Simulation summary

1. ZB GaAs, W interstitial defect, charge +2, spin 1, about C3v symmetry, nucleus: W with 4 Ga at 2.56 to 2.69 Å and 6 As at 2.78 to 2.85 Å, part of the defect and with the most spin: PBEsol on HSE06 geometries (remark: transition-metal guests' couplings missed their lab check; much of the isotropic part may be the PAW potential's error; the PAW potential made test molecules' isotropic parts too large; the orbital term is left out, and may be large; the isotropic part lacks core polarization) ¹⁸³W isotropic hyperfine coupling constant -34.3 MHz
2. HfZrO4 (Pc), Al on Zr's site next to W on Hf's site, polar orthorhombic phase, Hf and Zr in alternate (001) planes, charge -1, spin 1, about C1 symmetry, nucleus: W with 7 O at 2.02 to 2.27 Å, part of the defect and with the most spin: DD-PBE0 on HSE06 geometries (remark: transition-metal guests' couplings missed their lab check; much of the isotropic part may be the PAW potential's error; the PAW potential made test molecules' isotropic parts too large; the orbital term is left out, and may be large; the isotropic part lacks core polarization) ¹⁸³W isotropic hyperfine coupling constant -197 MHz
3. rutile TiO2 (#136), W-on-Ti substitution, charge 0, spin 1, about Cs symmetry, nucleus: W with 6 O at 1.87 to 1.99 Å, part of the defect, 3.61 Å from the atom with the most spin: PBEsol on HSE06 geometries (remark: transition-metal guests' couplings missed their lab check; much of the isotropic part may be the PAW potential's error; the PAW potential made test molecules' isotropic parts too large; the orbital term is left out, and may be large; the isotropic part lacks core polarization) ¹⁸³W isotropic hyperfine coupling constant -4.92 MHz